According to PBEsol, Al replacing Si at the (111) twin boundary in NiSi with the MnP structure (areal solute density 1/1.14 nm⁻²) (remark: not checked against measurements) has a ΔE<sub>seg</sub> for the lowest-energy segregation site, bulk NiSi substitutional reference (negative = attractive) of 0.06 eV.
According to r2SCAN+rVV10, Pnma NiSi(010) ∥ bilayer graphene coincidence interface with Al on an Ni site (substituting for Ni 1.9 Å from the interface plane, one solute atom per 1.13 nm², matched at 4:21 surface cells, rotated by 12.6°, graphene strained by 2.4% and 1%) (remark: not checked against measurements; an idealized interface, with no sites tried inside the graphene) has an impurity segregation energy with respect to a substitutional lattice site in bulk NiSi (negative if bound) of -1.81 eV.